| crystal | symmetry | method | DOS within ~0.4 eV of E<sub>F</sub> [states/eV per atom] |
|---|---|---|---|
| Ge4 Hf4 Ni1 | C2/m | optB88-vdW | 0.443 |